First-principles data

1. Sc₅Cu₄Al, (101) film, slab thickness ca. 13 Å, Miller indices {510} in the underlying cubic lattice, Pd substitution at the outermost Cu positions: DFT (r2SCAN) density of states within about 0.2 eV of the Fermi level 0.645 states/eV per atom, spin polarisation near the Fermi level 7.01 %, largest spin moment on one atom 0.357 μB